At the r²SCAN level, vacancy-mediated migration of W in RhSi (#62) (substitutional on the Rh site, paired with a Rh vacancy, b < a < c setting) (remark: this method missed its lab check; an upper bound) shows an activation energy of diffusion at a fixed vacancy concentration of 2.60 eV.
At the DD-r2SCAN level, Al on Si's site next to Cl on C's site in 4H-SiC (P63mc) (in its lowest form at each charge) (remark: not checked against measurements) shows a lowest principal value of the elastic dipole (positive if it expands the crystal) (charge +2, Fermi level at the valence band top) of 7.2 eV, a middle principal value of the elastic dipole (positive if it expands the crystal) (charge +2, Fermi level at the valence band top) of 23.7 eV and a highest principal value of the elastic dipole (positive if it expands the crystal) (charge +2, Fermi level at the valence band top) of 23.7 eV.
According to r2SCAN+rVV10, the Mo(C6H6)2 adsorption complex on clean Ru(0001) (molecular adsorption, coverage 0.99 nm⁻²) (remark: this method missed its lab check; partly dissociated, with a bond stretched by over 18%; at best metastable, as a reacted form is lower in r2SCAN+rVV10) has an adsorption energy (negative if bound) of -3.73 eV.
At the binary-encounter-Bethe (BEB) theory on G0W0 levels//ωB97X-D3(BJ) level, gaseous FeCl3 (name: iron trichloride) (remark: not checked against measurements) shows an electron-impact ionization rate coefficient (Maxwellian electrons, kT = 2 eV) of 2e-16 m³/s, an electron-impact ionization rate coefficient (Maxwellian electrons, kT = 3 eV) of 2.1e-15 m³/s, an electron-impact ionization rate coefficient (Maxwellian electrons, kT = 5 eV) of 1.6e-14 m³/s and an electron-impact ionization rate coefficient (Maxwellian electrons, kT = 10 eV) of 8.7e-14 m³/s.
At the HSE06 ΔSCF on r2SCAN geometries level, amorphous In-Zn mixed oxide with a molar In-to-Zn ratio of 2:1 (without defects) (remark: such values missed their lab check; a learned potential made the glass) shows a change in the mean binding-energy difference O 1s less Zn 2p (relative to crystalline ZnO, highest of 8 quenched samples) of -0.36 eV and a scatter (1σ) of the change in the mean binding-energy difference O 1s less Zn 2p (over 8 quenched samples) of 0.07 eV.
At the rev-vdW-DF2 level, the reaction Rh(EtCp)(chd)(g) + 9/2 CH3OH(g) → Rh(s) + 13/2 C2H4(g) + 9/2 HCHO(g) (chd: 1,3-cyclohexadiene) (remark: this method missed its lab check, putting depositions too far uphill) shows an electronic reaction energy of 6.83 eV, a reaction free energy with each gas at 1 bar (200 °C) of 1.67 eV, a reaction free energy with each gas at 1 bar (300 °C) of 0.77 eV and a reaction free energy with each gas at 1 bar (400 °C) of -0.13 eV.
According to GGA-PBEsol, the band of the antisymmetric C-H stretch of CH3 bonded to Si (2 modes per cell) at the reacting site after the step SiH3CH3(g) → SiH3* + CH3* (at two bonded surface atoms (bare Si and bare Si)) on otherwise hydrogen-covered silicon (110) face (A_cell = 1.3 nm²) (remark: the product may have lower forms) has a mean length of the stretching bonds of 1.103 Å.
According to transition-state theory with Eckart tunneling on ωB97M-V//ωB97X-D3(BJ), the gas-phase abstraction Nb(CH3O)5 + OH → Nb(CH3O)4(HCHO) + H2O (remark: not checked against measurements; in ωB97M-V at 300 °C it's limited by collisions, so only an upper bound; overstated, as the saddle lies below the reactants) has a log10 of the rate constant in cm³ molecule⁻¹ s⁻¹ (100 °C, high-pressure limit) of -9.3, a log10 of the rate constant in cm³ molecule⁻¹ s⁻¹ (200 °C, high-pressure limit) of -9.2, a log10 of the rate constant in cm³ molecule⁻¹ s⁻¹ (300 °C, high-pressure limit) of -9.2 and a log10 of the rate constant in cm³ molecule⁻¹ s⁻¹ (400 °C, high-pressure limit) of -9.2.
According to r2SCAN ΔSCF on r2SCAN+rVV10 geometries, a surface O atom (bonded to 3 Hf; 3.7 Å below the adsorbate-free surface's top heavy atom) beside intact adsorbed HCHO on amorphous HfO2 with a surface OH density of 6.7 nm⁻² (surface coverage 0.84 nm⁻²) (remark: its lab check passed, but had no case like this; one small patch, and a learned potential made the glass; at best metastable, as a reacted form is lower; a bond of the surface opens) has a core-level O 1s binding energy (from the vacuum level of the adsorbate-free surface, calibrated to one measured line) of 534.40 eV, a core-level O 1s binding-energy shift (relative to the substrate's own line) of 0.05 eV, an initial-state part of the O 1s shift (relative to the substrate's own line) of 0.03 eV and a final-state (screening) part of the O 1s shift (relative to the substrate's own line) of 0.02 eV.
According to r²SCAN, an O atom (bonded to 1 In, 1 Ga and 2 Zn; to 1 Ga and 2 Zn without the defect; 3.84 Å from the defect) at interstitial H (charge +1; as a hydroxyl; nearest metals Ga at 2.4 Å, Zn at 2.4 Å, Zn at 2.6 Å, In at 2.6 Å and In at 2.7 Å) in amorphous In-Ga-Zn oxide (In:Ga:Zn = 3:2:1) (remark: not checked against measurements; a learned potential made the glass; without the cell's charged background, about 0.2 eV higher per unit of positive charge; with the core hole its sign may differ) has an initial-state O 1s binding-energy shift (relative to its element's mean in the defect-free film) of 0.28 eV and an initial-state O 1s binding-energy shift (relative to the same atom without the defect) of 0.26 eV.
At the HSE06 on r2SCAN geometries level, an O atom (bonded to 1 In, 1 Ga and 2 Zn at 1.91 to 2.16 Å) in amorphous oxide with a metal composition of In:Ga:Zn = 1:3:2 (defect-free quenched configuration #8) (remark: such values missed their lab check; a learned potential made the glass) shows a quadrupole coupling C_Q of ¹⁷O of 3.53 MHz.
According to GGA-PBEsol, Zn at the Mo(110)/TiN(111) coincidence interface with Ti-terminated TiN (one impurity atom per 0.98 nm², near-coincidence match of 14:13 surface cells, in-plane rotation 0.8°, misfit accommodated by straining TiN 0.2% and -2.7%) (remark: the same calculation in r2SCAN missed its lab check; an idealized interface, with no sites tried inside the TiN) has a Rice-Wang change in the work of separation per solute atom (negative if embrittling) (solute on the Mo fracture surface) of -0.68 eV.
According to r2SCAN + one-dimensional multiphonon theory with HSE06 coupling, a Ga-on-P antisite in zinc-blende GaP (net spin moment: 3 μB for charge +1, 2 μB for charge 0) (remark: the spin is unsure; a lower electronic state was found; such values missed their lab check badly, and real capture can be far faster) has a direct multiphonon capture cross-section at 300 K (hole capture at charge 0) of 2e-14 cm².
According to r2SCAN+rVV10//rev-vdW-DF2, the reaction CoCp2* → Co(cyclo[CCHCHCHCH])(Cp)* + H* on Co/Si-terminated CoSi(100) precovered with 10.2 H per nm² (lateral cell area: 1.56 nm²) (remark: the same calculation in rev-vdW-DF2 missed its lab check on clean surfaces' barriers; the energy of spin polarization is rev-vdW-DF2's; includes a transfer of charge that depends on the cell, and is probably overstated; the slab's lower magnetic state isn't used) has an activation barrier from the adsorbed reactant of 0.39 eV.
At the transition-state theory on r2SCAN+rVV10 level, a single Ir adatom on monolayer 1T-SnS2 (remark: this method missed its lab check on barriers; the prefactor is assumed, and may be tenfold off) shows a rate per path of hopping in the easiest direction (25 °C) of 8e-29 s⁻¹, a rate per path of hopping in the easiest direction (100 °C) of 1.7e-20 s⁻¹, a rate per path of hopping in the easiest direction (250 °C) of 5.4e-11 s⁻¹ and a rate per path of hopping in the easiest direction (400 °C) of 1.1e-05 s⁻¹.
At the r2SCAN+rVV10 level, a Cl atom (bonded to Hf; accepting an H bond from O; one of 3 alike) of intact adsorbed HfCl4 on amorphous Ta2O5 with a surface OH density of 4.7 nm⁻² (surface coverage 0.79 nm⁻²) (remark: one small patch, and a learned potential made the glass; the surface is metastable, as it has a lower form) shows a bond length Cl-Hf of 2.41 Å, a hydrogen-bond length from H to its acceptor (accepted from O) of 2.27 Å and a height above the adsorbate-free surface's top heavy atom of 0.0 Å.
According to RPBE on r2SCAN geometries, vacancy-mediated migration of Re in Pd2Si (#189) (Pd-substitutional, in a pair with V_Pd, rich limits at Δμi = 0 or zero vacancy formation energy, whichever is reached first, without other compounds) (remark: the same calculation in r2SCAN missed its lab check; diffusion in real samples may be far faster) has an activation energy of diffusion with equilibrium vacancies (Pd-rich) of 2.64 eV and an activation energy of diffusion with equilibrium vacancies (Si-rich) of 1.65 eV.
At the r²SCAN level, a Ga atom (bonded to 4 O; 2.71 Å from the defect) at an O vacancy (charge +2; the missing O was bonded to 2 Ga and 1 Zn; nearest metals Ga at 1.8 Å, Zn at 1.9 Å, Ga at 2.7 Å, Ga at 2.7 Å and Ga at 3.4 Å) in amorphous In-Ga-Zn oxide (In:Ga:Zn = 2:1:1) (remark: not checked against measurements; a learned potential made the glass; without the cell's charged background, about 0.2 eV higher per unit of positive charge; with the core hole its sign may differ) shows an initial-state Ga 1s binding-energy shift (relative to its element's mean in the defect-free film) of 0.01 eV and an initial-state Ga 1s binding-energy shift (relative to the same atom without the defect) of -0.02 eV.
According to r2SCAN+rVV10, the reaction F* + SiF3* → SiF4 (ligand's removal by a reducing agent's fragment; following SiF4 → SiF3* + F*; the grafted Si is bonded to three Ta of the surface) on Ta(110) clean surface (lateral cell area of 1.23 nm²) (remark: not checked against measurements) has an activation barrier of 1.17 eV.
At the r2SCAN ΔSCF on r2SCAN+rVV10 geometries level, a C atom (in C9H17N2O3Ti; bonded to H and 2 C; C-C 1.34 to 1.47 Å) of the adsorbed product of the step O-Ti(C5H5)(NMe2)2* + O3 → O-Ti(NMe2)2(C5H5O3)* (earlier: TiCp(NMe2)3 binds at O-H and loses NMe2 as HNMe2) on hydroxylated α-cristobalite SiO2(101) (single silanols, 4.9 OH/nm²) (surface coverage 0.61 nm⁻²) (remark: not checked against measurements; the product may have lower forms) shows a core-level C 1s binding-energy shift (relative to C bonded to H, 2 C and Ti in gaseous TiCp(NMe2)3) of 0.67 eV, an initial-state part of the C 1s shift (relative to C bonded to H, 2 C and Ti in gaseous TiCp(NMe2)3) of 0.98 eV and a final-state (screening) part of the C 1s shift (relative to C bonded to H, 2 C and Ti in gaseous TiCp(NMe2)3) of -0.31 eV.
According to ωB97X-D3(BJ), gaseous FeCpEt(CO)2 (name: dicarbonyl(cyclopentadienyl)(ethyl)iron) has a Hirshfeld charge on the Fe atom of 0.04 e, a Hirshfeld charge on the cyclopentadienyl ligand of 0.09 e, a Hirshfeld charge on the ethyl ligand of -0.13 e and a Hirshfeld charge on each carbonyl ligand of 0.00 e.
At the PBEsol ΔSCF on r2SCAN geometries level, an Al–F defect pair (Al_Si–F_O) in zircon-type HfSiO4 (charge 0, atom: Al with 3 O at 1.70 Å and 1 F at 1.76 Å, part of the defect) (remark: such values missed their lab check, which had only other elements) shows a core-level Al 2p binding-energy shift (relative to Al on Si's site at charge -1) of 1.15 eV.
At the HSE level, the H-decorated V_Ga near the Si3N4/polar-face Al0.25Ga0.75N interface (in Al0.25Ga0.75N, 3.2 Å from the metal-polar Al0.25Ga0.75N(0001)/Si3N4 interface (no. 1)) (remark: one site in one model; this method missed its lab check) shows an isotropic N-14 hyperfine coupling of the atom with the most spin (charge state -1) of 34.0 MHz.
At the PBEsol on r2SCAN geometries level, an Ru atom dissolved interstitially in amorphous TiSi2O6 (net charge +1, Fermi energy at midgap, cell average over ground-state sites) (remark: not checked against measurements; a learned potential made the glass; charge or spin leaves the guest in some cells; this method may prefer other sites) shows a solution energy (against bulk Ru) of 3.34 eV and a solution energy (against a free Ru atom) of -4.43 eV.